Compound  Symmetry  Functional  Remark  E_mix (ref. Sr3HfNb2O9 and Sr3HfTa2O9, both Cmmm) [meV per atom]
HfNbO9Sr3Ta  Amm2, No. 38  MACE-MPA-0 (machine-learned potential)  doubtful: the cell and its end members may not have kept one structure  -5.027